Simulation summary

Formula, Space group, Functional, Mean distance from the Sc site to its 4 nearest neighbours [Å]
ScGa4AlN6, Cm, GGA-PBE, 2.094